Computed values

ωB97M-V//ωB97X-D3(BJ) gives the unimolecular decomposition TiCl3⁻ → Cl⁻ + TiCl2 in vacuum (remark: not checked against measurements) a dissociation energy at 0 K of 2.98 eV.